DFT results

| Compound | Symmetry | Method | Result |
|---|---|---|---|
| Ga3Cu8Sc | P3m1 | r2SCAN | intraband plasma frequency 3.89 eV; Fermi velocity v_F (rms) 5.85 ×10⁵ m/s; interconnect figure of merit ρλ 20.7 ×10⁻¹⁶ Ω m²; lowest free-carrier plasma energy 3.71 eV; largest intraband plasma frequency 4.22 eV; ρλ product along the best axis 18.2 ×10⁻¹⁶ Ω m² |
| Ga4Ru2NiSc | R-3m | r2SCAN | closest Ni–Ga contact distance 2.48 Å; closest Ru–Ga contact distance 2.53 Å; closest Sc–Ga contact distance 2.77 Å |
| Al2NiTi | P4/mmm | r2SCAN | 400–700 nm absorption cross section per volume of a sphere in water in the small-particle limit 16 μm²/μm³; 700–1350 nm absorption cross section per volume of a sphere in water in the small-particle limit 5.7 μm²/μm³ |
| Pd2MgThGe2 | P-3m1 | r2SCAN | 400–700 nm absorption cross section per volume of a sphere in water in the small-particle limit 17 μm²/μm³; 700–1350 nm absorption cross section per volume of a sphere in water in the small-particle limit 9.7 μm²/μm³ |
| Zn15Cu2Zr2 | R-3m | r2SCAN | N(E_F) 0.26 per eV per atom |
| Y2Pd3Ge5 | Ibam | r2SCAN | average volume per atom 18.5 A^3/atom |
| Ga3Pd2Ba3 | Cmcm | r2SCAN | principal component of the electric field gradient at the palladium site -8.23 ×10²¹ V/m²; electric field gradient asymmetry η at the palladium nucleus 0.68; absolute value of eQV_zz/h at the palladium nucleus 131 MHz; maximum palladium nuclear quadrupole resonance (NQR) frequency 36.7 MHz |
| FrCdCl3 | Pm-3m | r2SCAN+rVV10 | closest Cd–Cl contact distance 2.62 Å; closest Fr–Cl contact distance 3.71 Å |